Calculated properties

Calculations on SiGe(110) with a SnO(001) overlayer with r²SCAN+rVV10 yield an interfacial work of separation of 0.769 J/m2, a minimum interfacial distance of 2.61 Å and an interfacial dipole shift of -0.931 eV.